Calculated properties

Task: estimate the HSE06-D3(BJ)//r2SCAN+rVV10 with a CCSD(T) cluster correction result for the etch step (*CH2)SiF(CH3)2 + H2O(g) → *CH3 + SiF(CH3)2(OH)(g) (H2O breaking the last Si-C back bond) on OH-terminated SiO2(101) (α-cristobalite, single silanols, 4.9 OH nm⁻²) (1.63 nm² surface cell) (remark: not checked against measurements).
Answer: E_ads = E(surface + reactant) − E(surface) − E(reactant) -0.63 eV, E_rxn (non-interacting products minus non-interacting reactants) -0.55 eV, relative energy of the adsorbed product state (separated reactants = 0) -1.21 eV and E_des of the gaseous product 0.65 eV

Task: estimate the harmonic transition-state theory on rev-vdW-DF2 result for the reaction (CH3)2NNH2* → CH3N(CH2)NH2* + H* on Ru(0001) precovered with 5.9 CH3 per nm² (1.02 nm² cell) (remark: this method missed its lab check on clean surfaces' barriers; may be too fast, as any rise to the separated fragments isn't counted).
Answer: decadic logarithm of the forward rate coefficient in s⁻¹ at 200 °C 7.9, decadic logarithm of the forward rate coefficient in s⁻¹ at 300 °C 8.5 and decadic logarithm of the forward rate coefficient in s⁻¹ at 400 °C 9.0

Task: estimate the r2SCAN-D4/SMD//B3LYP-D4 result for the aqueous reaction of water with the GaN model cluster Ga(OH)F(H2O)-NHGa(OH)2(H2O) that breaks the Ga–N bond (hydrolyzed in pure water, 3 more waters included explicitly) (remark: this method missed its lab check; the metal has fewer neighbors than in many solids, so may react far more easily than its film; the metal may hold too few waters; ωB97M-V's barriers on metals are below measured ones; forms with a further bridge, which can be much lower, were left out).
Answer: ΔG‡(25 °C, largest rise from reactants or any earlier minimum) 54.0 kJ/mol and lg(k/s⁻¹) per bond from Eyring theory in pure H2O at 25 °C 3.3

Task: estimate the collision theory for hard spheres 5 Å across result for the gas-phase ligand transfer Al(C2H5)2(CH3) + Al(CH3)3 → Al(C2H5)(CH3)2 + Al(C2H5)(CH3)2 (remark: not checked against measurements; no saddle was found, and the real rate may be far lower).
Answer: base-10 logarithm of an upper limit to the limiting high-pressure rate constant k∞ in cm³ molecule⁻¹ s⁻¹ at 100 °C -9.6, base-10 logarithm of an upper limit to the limiting high-pressure rate constant k∞ in cm³ molecule⁻¹ s⁻¹ at 200 °C -9.5, base-10 logarithm of an upper limit to the limiting high-pressure rate constant k∞ in cm³ molecule⁻¹ s⁻¹ at 300 °C -9.5 and base-10 logarithm of an upper limit to the limiting high-pressure rate constant k∞ in cm³ molecule⁻¹ s⁻¹ at 400 °C -9.5

Task: estimate the PBEsol on HSE06 geometries result for Be on In's site in bixbyite In2O3 (Ia-3) (charge 0, spin 1/2, on the In site with 6 O at a mean 2.19 Å, about C1 symmetry, nucleus: O with 3 In at 2.18 to 2.25 Å, with the most spin) (remark: a lower, rearranged state exists).
Answer: isotropic ¹⁷O hyperfine constant A_iso -24.0 MHz, electron–nuclear dipolar coupling constant T for ¹⁷O (A∥ = A_iso + 2T) -87.1 MHz, ¹⁷O quadrupole coupling constant -6.96 MHz and site spin magnetisation (Voronoi-cell integration) 0.597 electrons

Q: What does ωB97M-V/SMD//B3LYP-D4 give for the third transition state in the aqueous cleavage of the Ge-N bond of GeF3-NH2 (a cluster model of the oxidised surface of a nitride of Ge) by HF2⁻ (3 further explicit waters, etchant at 1 mol/L, associative path; at this point: 3 H transfers)?
A: The Ge–N(leaving group) Wiberg bond index is 0.71, the IAO atomic charge at the Ge centre is 1.82 e and the leaving N atom charge (IAO) is -0.88 e.

Task: estimate the HSE06 result for interstitial H near the Si3N4/GaN(1-100) interface (d = 2.2 Å from interface 2 into GaN, 1 N bond(s) for q = +1, 3 Ga bond(s) for q = -1) (remark: one site in one model; its rebonding leaves an atom further out short of a bond; this method missed its lab check; includes rebonding).
Answer: ΔQ (+1/-1) 5.8 amu^½ Å

Q: What does HSE06 on r2SCAN geometries give for an In atom (bonded to 4 O; 3.12 Å from the defect) at an O vacancy holding two H (charge +2; as one H on metal and a hydroxyl; the missing O was bonded to 1 In and 2 Ga; nearest metals Ga at 1.9 Å, In at 2.1 Å, Ga at 2.5 Å, In at 3.1 Å and Ga at 3.5 Å) in amorphous In-Ga-Zn oxide (In:Ga:Zn = 2:3:1) (remark: such values missed their lab check, which had only other elements; a learned potential made the glass)?
A: The ¹¹⁵In nuclear quadrupole coupling constant (C_Q) is 206 MHz.

Task: estimate the LAK on r2SCAN geometries result for an O atom (bonded to 1 Ga and 3 Zn; 3.04 Å from the defect) at interstitial H (charge -1; as H on metal; nearest metals Zn at 1.7 Å, Zn at 1.8 Å, Zn at 2.7 Å, Zn at 3.0 Å and Zn at 3.3 Å) in non-crystalline Ga-Zn oxide of metal composition Ga:Zn = 1:2 (remark: such values missed their lab check; a learned potential made the glass; usually not the lowest form at this charge; includes a lasting rearrangement of the glass; the sign means little, as η is near 1).
Answer: ¹⁷O NMR quadrupolar coupling parameter C_Q 3.16 MHz

Task: estimate the harmonic transition-state theory on optB88-vdW//rev-vdW-DF2 result for surface decomposition of CH3N* to CH2N* + H* on the Al termination of Ni2Al3(10-11) (remark: the same calculation in rev-vdW-DF2 missed its lab check on barriers).
Answer: decadic logarithm of the forward rate coefficient in s⁻¹ at 200 °C 5.8, decadic logarithm of the forward rate coefficient in s⁻¹ at 300 °C 7.0, decadic logarithm of the forward rate coefficient in s⁻¹ at 400 °C 7.9 and log10 kb (s⁻¹ per site, unit coverages) at 300 °C 5.9

Q: What does rev-vdW-DF2 give for HCOOH adsorbed on Mo(321) precovered with 6.3 Br per nm² (1.11 nm² cell)?
A: The total net Bader charge summed over the adsorbate atoms is -1.01 e, the work function change upon adsorption, ΔΦ is -0.05 eV and the ω_max of the adsorbate (harmonic) is 3199 cm⁻¹.

Q: What does HSE06 ΔSCF give for an N atom (bonded to 1 Al at 1.92 Å and 3 Ga at 1.94 to 1.97 Å; 3.2 Å from the defect's centre; 1.0 Å into the Al0.25Ga0.75N from the interface at the Ga face (0001) of GaN) at an N vacancy (charge +1; 1.6 Å into the GaN from the interface at the Ga face (0001) of GaN) in a stack of Al0.25Ga0.75N/GaN(0001) with the Al0.25Ga0.75N coherently strained to the substrate (remark: atoms' shifts narrowly missed their lab check; one small model of the interface; the alloy is an ordered stand-in)?
A: The defect-induced shift in the N 1s binding energy of the same atom is 0.39 eV.

Q: What does ωB97M-V//r2SCAN+rVV10 give for the reaction NH3(g) → NH2* + H* (dissociative adsorption; NH2 goes to the Sc atom and H to the N atom) at two bonded surface atoms (bare Sc and bare N) on clean GaN (10-10) facet (1.32 nm² surface cell) (remark: r2SCAN+rVV10 missed its lab check on barriers)?
A: The activation energy from the adsorbed state is 0.82 eV, the saddle-point energy relative to the separated reactants is -0.79 eV and the Ea,rev is 1.22 eV.

Task: estimate the r²SCAN result for substitutional N on an O site near the amorphous HfO2/amorphous SiO2 interface (d = 1.3 Å from interface 1 into a-HfO2, local coordination 3 × Hf) (remark: one site in one model; a metastable level in HSE06; includes a wider rearrangement of the stack; an unsure charge correction; the same calculation in HSE06 missed its lab check).
Answer: +3/+2 CTL referenced to the VBM of amorphous HfO2 0.55 eV

Task: estimate the rev-vdW-DF2 result for the surface reaction HCOOH* → COOH* + H* over Ir(211) in the presence of 1.6 adsorbed acac groups per nm² (1.82 nm² cell, acac: acetylacetonate) (remark: this method missed its lab check on clean surfaces' barriers; the layer has a lower arrangement that the search missed; counts from the reactant's rearranged layer; the top may be too high, as its layer is in a higher form than the reactant's; the search may have missed a lower arrangement of the layer; any barrier to entering the layer is left out).
Answer: apparent activation energy relative to the gas-phase reactant -0.74 eV

Q: What does r²SCAN give for an O atom (bonded to 4 Zn; 2.94 Å from the defect) at an O vacancy (charge 0; the missing O was bonded to 2 In and 2 Zn; nearest metals In at 1.7 Å, Zn at 2.1 Å, Zn at 2.4 Å, In at 2.6 Å and Zn at 3.2 Å) in non-crystalline In-Zn oxide of metal composition In:Zn = 1:2 (remark: not checked against measurements; a learned potential made the glass; it may ionize in a larger cell; with the core hole its sign may differ)?
A: The initial-state O 1s binding energy relative to the average for oxygen in the defect-free film is -0.01 eV and the O 1s binding energy shift in the initial-state approximation, relative to the same atom without the defect is 0.19 eV.